{"formula": "tetragonal thorium diantimonide (ThSb2)", "sg": "P4/nmm", "case": "(100) face, 10.9 Å film", "xc": "rev-vdW-DF2", "vacuum work function [eV]": 4.3}
{"formula": "(100) tetragonal Ga3N2As surface", "sg": "I-4m2", "case": "7.0 Å film", "xc": "PBE+D3(BJ)", "vacuum work function [eV]": 4.0}
{"formula": "CeSn3", "sg": "Pm-3m", "case": "(111) surface, 10.9 Å film", "xc": "r2SCAN+D3(BJ)", "vacuum work function [eV]": 3.8}
{"formula": "(010) orthorhombic CoFe surface", "sg": "Imma", "case": "5.9 Å film", "xc": "GGA-PBE", "vacuum work function [eV]": 3.9}
{"formula": "monoclinic TaWMo2S8", "sg": "Cm", "case": "2D sheet, 2 layers", "xc": "r2SCAN+D3(BJ)", "vacuum work function [eV]": 5.9}
{"formula": "(001) orthorhombic PdSn4 surface", "sg": "Ccce", "case": "9.6 Å film", "xc": "GGA-PBEsol", "vacuum work function [eV]": 4.4}
{"formula": "orthorhombic aluminium antimonide (AlSb)", "sg": "Cmcm", "case": "(110) face, 16.7 Å film", "xc": "GGA-PBEsol", "vacuum work function [eV]": 4.7, "expt.": "AlSb (phase not stated): work function 4.86 eV (single crystal, (110) face, n-type)"}
{"formula": "WAs", "sg": "I41md", "case": "(110) surface, 4.7 Å film", "xc": "AM05", "vacuum work function [eV]": 4.6}
{"formula": "(110) cubic CoTi surface", "sg": "Pm-3m", "case": "16.6 Å film", "xc": "GGA-PBEsol", "vacuum work function [eV]": 4.2}
{"formula": "(010) monoclinic TiIrSi2 surface", "sg": "P2_1/m", "case": "8.0 Å film", "xc": "GGA-PBEsol", "vacuum work function [eV]": 4.9}
{"formula": "fluorite-type LaH2", "sg": "Fm-3m", "case": "(111) surface, 9.7 Å film", "xc": "WC", "vacuum work function [eV]": 2.5}
{"formula": "TiHf2NbC4", "sg": "C2/m", "case": "(010) surface, 4.8 Å film", "xc": "r²SCAN", "vacuum work function [eV]": 3.7}
{"formula": "moly disulfide (MoS2)", "case": "chlorine on the sulfur site (Cl_S) in a sheet, 1 in 24", "xc": "r²SCAN", "remark": "doubtful", "vacuum work function [eV]": 4.4}
{"formula": "Si2AsP", "case": "Ge substituting for As (site 2 of 3) in a sheet, 16.7% Ge", "xc": "revPBE", "vacuum work function [eV]": 5.5}
{"formula": "ordered NiGe0.5Si0.5", "case": "(100)-oriented film, about 9 Å thick, with Pt for the outermost Ge", "xc": "GGA-PBEsol", "vacuum work function [eV]": 5.1}
{"formula": "rhombohedral indium metal (In)", "sg": "R-3m", "case": "(0001) face, 5.7 Å film", "xc": "GGA-PBE", "vacuum work function [eV]": 3.9, "expt.": "In (I4/mmm): work function 4.2 eV"}
{"formula": "(100) monoclinic ordered W0.5Mo0.5Si2 surface", "sg": "C2/m", "case": "11.7 Å film", "xc": "GGA-PBEsol", "vacuum work function [eV]": 4.5}
{"formula": "(001) B20 cobalt monosilicide surface", "case": "4.4 Å film", "xc": "GGA-PBEsol", "vacuum work function [eV]": 4.7, "expt.": "CoSi (P213): work function 4.87 eV (polycrystal)"}
{"formula": "(11-20) hexagonal BaAl2P2 surface", "sg": "P6_3/mmc", "case": "6.0 Å film", "xc": "GGA-PBE", "vacuum work function [eV]": 3.3}
{"formula": "(111) alpha′-Ag3In surface", "sg": "Pm-3m", "case": "12.2 Å film", "xc": "r2SCAN+SOC", "vacuum work function [eV]": 4.4}
{"formula": "LiFeN", "sg": "P63mc", "case": "(11-20) surface, 4.4 Å film", "xc": "GGA-PBEsol", "remark": "doubtful", "vacuum work function [eV]": 3.7}
{"formula": "(100) monoclinic ordered Ta0.5Nb0.5C surface", "sg": "C2/m", "case": "11.1 Å film", "xc": "r²SCAN", "vacuum work function [eV]": 3.5}
{"formula": "(11-20) trigonal PdNiSi surface", "sg": "P3m1", "case": "5.9 Å film", "xc": "r²SCAN", "vacuum work function [eV]": 4.7}
{"formula": "(110) tetragonal NbRu2Al surface", "sg": "P4/mmm", "case": "11.0 Å film", "xc": "GGA-PBE", "vacuum work function [eV]": 4.6}
{"formula": "(100) monoclinic TiW4 surface", "sg": "C2/m", "case": "6.4 Å film", "xc": "GGA-PBE", "vacuum work function [eV]": 4.4}
{"formula": "orthorhombic dicalcium cuprate (Ca2CuO3)", "sg": "Immm", "case": "(001) face, 6.0 Å film", "xc": "GGA-PBEsol", "vacuum work function [eV]": 2.7}
{"formula": "SnBi", "case": "(100)-oriented film, about 9 Å thick", "xc": "GGA-PBE", "vacuum work function [eV]": 4.2}
{"formula": "CdSnSb2", "case": "(11-20) film, about 7 Å thick (on the ordered crystal's own axes), with P for the outermost Sb", "xc": "GGA-PBE", "vacuum work function [eV]": 4.8}
{"formula": "(100) orthorhombic PdNiGeSi surface", "sg": "Pmn2_1", "case": "5.2 Å film", "xc": "GGA-PBEsol", "vacuum work function [eV]": 4.5}
{"formula": "(0001) trigonal Rh3Si2 surface", "sg": "P-3m1", "case": "5.0 Å film", "xc": "GGA-PBEsol", "vacuum work function [eV]": 4.6}
{"formula": "MnCoAl2", "case": "(110) film, about 8 Å thick, with Sn for the outermost Al", "xc": "GGA-PBEsol", "vacuum work function [eV]": 4.3}
{"formula": "tetragonal diiron arsenide (Fe2As)", "sg": "P4/nmm", "case": "(100) face, 8.9 Å film", "xc": "GGA-PBEsol", "vacuum work function [eV]": 4.7}